First-principles data

When perovskite SrTiO₃ with 2 Sr replaced by La and 2 Ti by Sc in a supercell of 8 formula units (one quasi-random cell, stress-free, space group Cc) is calculated with DD-PBE0 on r²SCAN+rVV10 geometries (remark: not checked against measurements), the calculated band gap is 3.9 eV. We ran PBE0-D3(BJ)//ωB97X-D3(BJ) on the gas-phase dissociative electron attachment e⁻ + MgMe(NH2) → Mg(NH2) + CH3⁻ (remark: not checked against measurements) and found that its minimum energy thermochemically required for the reaction at 0 K is 2.67 eV. When one impact of a neutral 15 eV Ar atom on dimerized Si(100) (2×1) with a single Cl chemisorbed on every dimer atom (incident along the normal, aimed at a point 0.1 Å from the middle of the widest gap between the top atoms, on a line that passes 1.90 Å from Si 1.2 Å below the top and 0.15 Å from Si 2.5 Å below the top, slab at 0 K, depths below the host's highest atom, negative above it) is calculated with r²SCAN molecular dynamics (remark: the total energy wasn't well conserved; one trajectory, not a mean), the projectile KE after 48.4 fs is 13.61 eV, the projectile KE after 56.6 fs is 11.52 eV, the projectile KE after 71.4 fs is 3.28 eV, the projectile KE after 146.4 fs is 0.08 eV, the projectile KE after 314.4 fs is 0.19 eV and the projectile KE after 434.4 fs is 1.24 eV. When N at the Σ9 (114)[1-10] symmetric tilt grain boundary in bcc Mo (interstitial, 4.75 solute atoms per nm²) is calculated with LAK + Landauer transport (remark: the same calculation in r2SCAN missed its lab check on pure metals' clean boundaries), the additional specific resistance due to the solute is 0.214 fΩ m², the specific resistance is 1.17 fΩ m², the average reflection probability R is 58.1 % and the Landauer G/A is 0.4964 ×10¹⁵ S/m². We ran r²SCAN-D4//ωB97X-D3(BJ) on the gas-phase dissociation HfEt(NMe2)3 → HfEt(NMe2)2 + NMe2 (remark: not checked against measurements) and found that its bond cleavage energy at 0 K is 3.95 eV. When Br replacing O in α-Ga₂O₃ is calculated with r2SCAN meta-GGA, the Bader charge on Br for defect charge state q = +1 is -0.49 e. We ran ωB97M-V//ωB97X-D3(BJ) on gaseous Mo(NtBu)Br (name: bromo(tert-butylimido)molybdenum) and found that its ΔE_relax (cation, neutral geometry → cation geometry) is -0.49 eV and its anion relaxation energy (E_relaxed − E_neutral geometry) is -0.09 eV. We ran a collision-limit estimate on PBE0-D3(BJ) on the gas-phase reaction Sn(NMe2)2(OiPr)2 → Sn(NMe2)(OiPr)2 + NMe2 (remark: not checked against measurements) and found that its log10 of the upper limit to the high-pressure-limit rate constant (s⁻¹) at 200 °C is -3.0, its log10 of the upper limit to the high-pressure-limit rate constant (s⁻¹) at 300 °C is 1.2 and its log10 of the upper limit to the high-pressure-limit rate constant (s⁻¹) at 400 °C is 4.1. When a regular Al-O bond near the interface of Al2O3 on GaN(0001) (1.6 Å into the amorphous Al2O3 from interface 1, the Ga face, (0001), of GaN against Al2O3, total charge 0, reaction: Al-O + H2O → Al-OH + H-O) is calculated with r²SCAN+rVV10 (remark: one path at one site in one model; the bonds that change differ from those named; not checked against measurements), the reaction energy, ΔE is 0.52 eV. When one Cu adatom on the Ta(110) surface biaxially compressed by 3% is calculated with r²SCAN+rVV10, the shortest distance to an Ta atom at the most stable adsorption site is 2.56 angstrom, the height h at the preferred adsorption site, above the top atom of the clean surface is 1.93 angstrom, the net atomic charge from Bader analysis at the most stable site is -0.42 e and the absolute value of the Hirshfeld-projected spin moment on the adatom, most stable site is 0.00 μ_B. When SiH₂Cl₂ adsorbate on the clean (110) face of rutile-structured SnO₂ (not dissociated, surface concentration 0.78E14 cm-2) is calculated with ωB97M-V//r²SCAN+rVV10 (remark: not checked against measurements; depends on the slab's thickness; at best metastable, as a reacted form is lower in r2SCAN+rVV10), the adsorption energy (negative if bound) is -1.25 eV. When Ca on Ga's site in wurtzite GaN [P63mc] (in its lowest form at each charge) is calculated with HSEsol (remark: one charge would lose its carrier to a band; not checked against measurements), the trap level Et − Ev (0/+1) is 0.00 eV, the pressure coefficient of ε(+1/0) − EV is -5 meV/GPa and the pressure coefficient of the (+1/0) transition level relative to the conduction band, as depth below the CBM is 41 meV/GPa. When a near-interface O dangling bond back-bonded to three Hf for amorphous HfO₂ on monolayer WS₂ (a-HfO₂ side of interface 1, d = 1.9 Å) is calculated with HSE06+D3(BJ) (remark: one site in one model; one charge is only metastable; the glass itself may hold the carrier; this method missed its lab check), the vertical level above valence band of monolayer WS2 (charge 0 to -1) is 0.88 eV, the lattice relaxation energy following the vertical 0 → -1 transition is 1.51 eV and the configuration coordinate displacement ΔQ for the 0/-1 transition is 11.6 amu^½ Å. When a free-standing (110) film of 8 cation layers cut from polar orthorhombic (Pca21) ZrO2 (polar axis c, at +3% biaxial strain, bare) is calculated with r²SCAN+rVV10 (remark: not checked against measurements), the bulk stress σxx at the same strain (x along the 5.24 Å in-plane cell edge, tension positive) is 11.78 GPa, the in-plane σ_bulk perpendicular to the 5.24 Å cell edge at the same strain (σ > 0 in tension) is 9.80 GPa, the absolute in-plane shear stress of the equally strained bulk along the 5.24 Å lattice vector is 0.02 GPa, the surface stress component parallel to the 5.24 Å lattice vector (positive = tensile) is -2.41 N/m, the τ⊥ (surface stress normal to the 5.24 Å cell edge, tension positive) is 0.77 N/m and the absolute value of the shear surface stress τxy with x parallel to the 5.24 Å lattice vector is 0.01 N/m. When the reaction Ge-H* + SiMe3(NMe2) → Ge-SiMe3* + HNMe2 (ligand exchange on a hydrogen-ended surface) on Ge(100)-(2×1), with one H on each dimer atom (1.28 nm² cell) is calculated with r²SCAN+rVV10 (remark: not checked against measurements), the activation energy with respect to the adsorbed reactant is 0.82 eV, the apparent barrier referenced to separated reactants is 0.37 eV, the barrier for the back reaction of the adsorbed products is 0.77 eV and the max(Ej − Ei) over all states i and later states j of the reaction path, including the desorbed state is 0.82 eV. When the reaction SiCl3N(CH3)2* → N(CH3)2* + SiCl3* on Si-terminated hexagonal MoSi2(10-11) is calculated with rev-vdW-DF2, the dTS(N-Si), breaking bond is 1.96 angstrom, the transition-state imaginary-mode wavenumber with immobile slab atoms, sign dropped is 52 cm^-1, the net Bader charge of the adsorbate at the transition state is -0.48 e and the zero-point energy contribution to the forward activation barrier is 0.00 eV.